Calculated properties

PdSiSb (space group #14), 121Sb Mössbauer spectroscopy by r2SCAN => Sb isomer shift relative to InSb -0.62 mm/s, e²qQ for Sb -4.25 mm/s, electric field gradient Vzz at Sb 9.69 ×10²¹ V/m², asymmetry parameter η of the Sb EFG tensor 0.53
Li2CaGeSe4 (space group I-42m) by r2SCAN => VB1–VB2 splitting 0.39 eV
CuNi₂AsO₆ (space group #146) by r2SCAN+U shifted to the HSE06 gap => calculated energy difference ΔE (absorption onset minus band gap) 0.03 eV, energy at which direct absorption first reaches 10 per micrometre 1.38 eV, α at 589 nm (direct transitions only) 35 per μm, ideal solar cell efficiency for a 0.5 μm thick absorber with direct absorption only 32.6 %
SrRh₂O₆ (space group #162) by r2SCAN => bulk modulus 103 GPa
Mg2Cu2Au3 (space group Cmmm) by r2SCAN => Bader volume averaged over Mg sites 5.8 Å3, Bader volume averaged over Cu sites 12.1 Å3, Bader volume averaged over Au sites 25.3 Å3
Y₅ZrRh₆ (space group #71) by r2SCAN => Re εr at 633 nm wavelength -3.6, Im(ε) at 633 nm 10
Ta4Nb3Re (space group P4/mmm) by r2SCAN => nearest-neighbour Ta–Re distance 2.78 Å, nearest-neighbour Ta–Nb distance 2.83 Å
Pd₂SnSe₃ (space group #164) by r2SCAN => DOS-weighted average of E − EF over occupied Se 4p states -3.68 eV
Cu₂InGaTe₂Se₂ (space group #5) by r2SCAN+rVV10 => shear modulus of elasticity 25.1 GPa, elastic modulus (E) 66.2 GPa, ν 0.32, density 5.89 g/cm³, inverse volume compressibility 60.5 GPa, universal anisotropy index A^U 0.81
AgPtF6 (space group C2/m) by r2SCAN shifted to the HSE06 gap => refractive index n in the crystallographic c direction at λ = 589 nm 0.50, index of refraction for b-polarized light (589 nm) 0.73, n(589 nm) for E ⊥ bc 1.45
Ni₂RhCu (space group #8) by r2SCAN => Bader volume averaged over Ni sites 10.8 Å3, Bader volume averaged over Rh sites 14.5 Å3, Bader volume averaged over Cu sites 10.8 Å3
HfPt6Al (space group P4/mmm) by r2SCAN => σ_abs/V for a small spherical nanoparticle in water at λ = 400–700 nm 8.6 μm²/μm³, σ_abs/V for a small spherical nanoparticle in water at λ = 700–1350 nm 2.8 μm²/μm³
SrCoF₆ (space group #148) by r2SCAN+U => 15 component of the elastic stiffness tensor in Voigt notation 15.7 GPa
FeRu₄Al₃ (space group #123) by r2SCAN => 11 component of the elastic stiffness tensor in Voigt notation 408 GPa, 12 component of the elastic stiffness tensor in Voigt notation 113 GPa, 13 component of the elastic stiffness tensor in Voigt notation 158 GPa, 33 component of the elastic stiffness tensor in Voigt notation 367 GPa, 44 component of the elastic stiffness tensor in Voigt notation 151 GPa, 66 component of the elastic stiffness tensor in Voigt notation 104 GPa
SrPd4Sn4 (space group I4/m) by r2SCAN => Bader volume averaged over Sr sites 24.0 Å3, Bader volume averaged over Pd sites 25.1 Å3, Bader volume averaged over Sn sites 22.3 Å3
V₂WOs (space group #225) by r2SCAN => σ_abs/V for a small spherical nanoparticle in water at λ = 400–700 nm 8.8 μm²/μm³, σ_abs/V for a small spherical nanoparticle in water at λ = 700–1350 nm 3.9 μm²/μm³
Y₅Zn₂Te₂ (space group #64) by r2SCAN+rVV10 => volume 26.4 Å³/atom
Na₂PbMnBr₆ (space group #146) by r2SCAN+U+rVV10 => mn* parallel to the (001) plane 2.5 m0, electron effective mass me* along the c direction 1.7 m0
Zr6AuZn5 (space group Immm) by r2SCAN => 44 component of the elastic stiffness tensor in Voigt notation 61.5 GPa, 55 component of the elastic stiffness tensor in Voigt notation 17.9 GPa, 66 component of the elastic stiffness tensor in Voigt notation 60.4 GPa
Ti3Sb (space group Cmcm) by r2SCAN => 44 component of the elastic stiffness tensor in Voigt notation 38.9 GPa, 55 component of the elastic stiffness tensor in Voigt notation 61.3 GPa, 66 component of the elastic stiffness tensor in Voigt notation 49.7 GPa
C20H34N4O8 (space group P-1) by r2SCAN+rVV10 => volume 7.9 Å³/atom
Mg₂HfRh₄Ga (space group #123) by r2SCAN => Re εr at 633 nm wavelength 1.4, Im(ε) at 633 nm 20
BeIn2Br4 (space group P21/m) by r2SCAN+rVV10 => valence-band hole effective mass at an angle of 6° to a 0.58 m0, mh* (6° from c*) 2.3 m0, hole effective mass along [010] 4.2 m0
CsMg2Zn2P3 (space group Pmmm) by r2SCAN+SOC => valence-band split-off energy 0.060 eV, valence-band spin splitting 0.00 meV, spin-splitting coefficient αVB 0.00 eV Å, conduction band spin-splitting energy 0.00 meV, spin-splitting coefficient α for conduction electrons 0.00 eV Å